First-principles data

According to PBEsol, a neutral W vacancy in WNi2 (space group Immm) (27-atom cell, Ni-rich) has a defect formation enthalpy ΔH_f of 2.2 eV.
According to PET-OMat-S (machine-learned potential), a neutral vacancy on the Na sublattice (VNa) in orthorhombic sodium hydrogen selenide (NaHSe) (space group No. 40) (24-atom cell, from the pure elements) has a defect formation enthalpy ΔH_f of 2.6 eV.
At the PBEsol level, a neutral Ni vacancy (site 1 of 2) in MnNi6Zn (space group P-6m2) (24-atom cell, from the pure elements) shows a defect formation enthalpy ΔH_f of 1.6 eV.
According to r²SCAN, a neutral vacancy on the Ti sublattice (VTi) (13-fold site) in hexagonal Ti6NiAl2 (space group No. 189) (27-atom cell, from the pure elements) has a defect formation enthalpy ΔH_f of 2.9 eV.
According to PBEsol, a neutral native In interstitial (In_i) in trigonal Y3IrPtAgIn3 (space group No. 143) (27-atom cell, from the pure elements) has a defect formation enthalpy ΔH_f of 2.2 eV.
According to MS-PBEl, a neutral C interstitial in Sc2TeSe (space group P-6m2) (48-atom cell, from the pure elements) (remark: doubtful: it includes the strain energy of another functional's geometry) has a defect formation enthalpy ΔH_f of 1.9 eV.
At the r²SCAN level, a neutral Y antisite on the Sc site (YSc) (site 1 of 2) in rhombohedral Y3Sc4N7 (space group No. 166) (42-atom cell, from the pure elements) shows a defect formation enthalpy ΔH_f of 0.6 eV.
At the MS0 level, a neutral vacancy on the O sublattice (VO) (site 2 of 4) in monoclinic Mg5Zn3O8 (space group No. 10) (32-atom cell, from the pure elements) (remark: doubtful: it includes the strain energy of another functional's geometry) shows a defect formation enthalpy ΔH_f of 5.4 eV.